DFT-PBEsol gives γ-tungstia ((010) plane strained biaxially by +1.5%, remaining dimensions unchanged) a total energy per atom referenced to zero strain of 3.302 meV per atom and a mean in-plane stress (negative in compression) of 2.717 GPa.
DFT-PBEsol predicts that InF3 (indium trifluoride) in R-3c (under biaxial strain of +1.5% in the (0001) plane) has a total energy per atom referenced to zero strain of -0.372 meV per atom and a mean in-plane stress (negative in compression) of 0.239 GPa.
MACE-MPA-0 (machine-learned potential) predicts that orthorhombic tridymite (SiO2) in C2221 (+1.6% biaxial strain in the (010) plane) has a total energy per atom referenced to zero strain of 1.374 meV per atom and a mean in-plane stress (negative in compression) of 0.822 GPa.
DFT-PBEsol predicts that K2LaNb5O15 in P4/mbm (under biaxial strain of -2.4% in the (001) plane) has a total energy per atom referenced to zero strain of 17.41 meV per atom and a mean in-plane stress (negative in compression) of -8.877 GPa.
PET-MAD-S 1.6 (machine-learned potential) predicts that ScAg5 in C2/m (+1% biaxial strain in the (010) plane) has a total energy per atom referenced to zero strain of 0.704 meV per atom and a mean in-plane stress (negative in compression) of 0.556 GPa.
PET-MAD-S 1.6 (machine-learned potential) predicts that gamma''-NbNi3 (under biaxial strain of -0.75% in the (001) plane) has a total energy per atom referenced to zero strain of 1.431 meV per atom and a mean in-plane stress (negative in compression) of -2.561 GPa.
DFT (LDA) gives Be5Fe in F-43m (+3% [001] uniaxial strain) a total energy per atom referenced to zero strain of 5.553 meV per atom and a uniaxial normal stress (compression negative) of 7.812 GPa.
r2SCAN+D3(BJ) gives C10H4N2S2 in P-1 (-1% biaxial strain in the (010) plane) a total energy per atom referenced to zero strain of 0.174 meV per atom and a mean in-plane stress (negative in compression) of -0.203 GPa.